With optB86b-vdW, we obtain for the CoIrTa₄(101) surface [P4/mcc] (t_film = 9.8 Å) a calculated bandgap energy of 0.00 eV.
Calculations on EuSeS [Cm] with PBEsol yield a calculated bandgap energy of 0.00 eV.
Calculations on the (010) surface of Ru2CoNiGe4 [Cm] (7.5 Å film) with HSEsol yield a calculated bandgap energy of 0.00 eV.
Calculations on the CrMo(311) surface [Fd3̄m] (t_film = 3.6 Å) with mBEEF (remark: doubtful) yield a calculated bandgap energy of 0.00 eV.
With PBEsol, we obtain for the Ga₂NiRuLa(100) surface [P4/nmm] (t_film = 4.3 Å) a calculated bandgap energy of 0.00 eV.
Calculations on the 2H-AlCuO₂(101̄0) surface [P6₃/mmc] (t_film = 9.9 Å) with HSE06 yield a calculated bandgap energy of 2.86 eV.
With HSE06, we obtain for AuFr₅Br₄ [I4/mmm] a calculated bandgap energy of 3.01 eV.
Calculations on TiCaF₆ [R3̄m] with PBEsol yield a calculated bandgap energy of 4.25 eV.
Calculations on BaAuZn2Si [I4mm] with PBEsol yield a calculated bandgap energy of 0.00 eV.
Calculations on the MoW₂Ta(110) surface [P4mm] (t_film = 9.0 Å) with WC yield a calculated bandgap energy of 0.00 eV.
Calculations on the (110) surface of MnRhCoZn [F-43m] (6.1 Å film) with LDA yield a calculated bandgap energy of 0.00 eV.
With r2SCAN+D3(BJ)-ATM, we obtain for a sheet of WMo2ReSe8 [Pm] (1 layer) a calculated bandgap energy of 0.00 eV.
Calculations on a (110)-oriented film of Ir₂WTi₃ (t_film ≈ 9 Å, surface ∥ parent {110}_cubic, outermost Ir → Rh) with HSE03 yield a calculated bandgap energy of 0.00 eV.
Calculations on the CoYGe₂(001) surface [Cmcm] (t_film = 6.1 Å) with HSE06 yield a calculated bandgap energy of 0.00 eV.
With M11, we obtain for Na₅RbAs₂ [P3m1] a calculated bandgap energy of 4.69 eV.
Calculations on the Mo₈TaTi₃(001) surface [Immm] (t_film = 4.8 Å) with HSE06 yield a calculated bandgap energy of 0.00 eV.